Simulation summary

r2SCAN+rVV10 run on CdH2I2 (I4/mcm) finished: mean Bader effective charge QB of Cd = 0.84 e, mean Bader effective charge QB of H = -0.01 e, mean Bader effective charge QB of I = -0.41 e
r2SCAN run on Ni2Pt9Au (P4/mmm) finished: mean Bader effective charge QB of Ni = 0.57 e, mean Bader effective charge QB of Pt = -0.13 e, mean Bader effective charge QB of Au = 0.05 e
r2SCAN run on ordered Mg0.5Zn1.5Au (Immm) finished: mean Bader effective charge QB of Mg = 1.62 e, mean Bader effective charge QB of Au = -1.23 e, mean Bader effective charge QB of Zn = 0.28 e
r2SCAN run on Dy11In6Si4 (I4/mmm) finished: mean Bader effective charge QB of Dy = 1.42 e, mean Bader effective charge QB of In = -1.23 e, mean Bader effective charge QB of Si = -2.06 e
r2SCAN run on CoSi3P3 (P2_1) finished: mean Bader effective charge QB of Co = -0.26 e, mean Bader effective charge QB of Si = 1.46 e, mean Bader effective charge QB of P = -1.37 e
r2SCAN+U run on II-Ni4Nb2O9 finished: mean Bader effective charge QB of Ni = 1.35 e, mean Bader effective charge QB of Nb = 2.83 e, mean Bader effective charge QB of O = -1.23 e
r2SCAN+rVV10 run on Ca2P2S6 (C2/m) finished: mean Bader effective charge QB of Ca = 1.52 e, mean Bader effective charge QB of P = 1.31 e, mean Bader effective charge QB of S = -0.94 e
r2SCAN+rVV10 run on AgSe (Cmcm) finished: mean Bader effective charge QB of Ag = 0.32 e, mean Bader effective charge QB of Se = -0.32 e